DFT (LDA) run on KNi₂Se₂ (I4/mmm), neutral Ni on the Se site, supercell size: 25 atoms (remark: doubtful: the average over energy may be far from the value at the Fermi level itself, and can even change the other way) finished: density of states within about 0.4 eV of the Fermi level = 1.067 states/eV per atom